Simulation summary

When the 24 Ga atoms in a-InGaZnO₄ at a low density of 5.24 g/cm³ (quenched, defect-free, sample ID 4) is calculated with HSE06 on r2SCAN geometries (remark: such values missed their lab check; a learned potential made the glass), the mean size of the quadrupole coupling C_Q of ⁷¹Ga (over all) is 16.4 MHz and the mean size of the quadrupole coupling C_Q of ⁷¹Ga (over the 22 bonded to 4 O) is 16.4 MHz.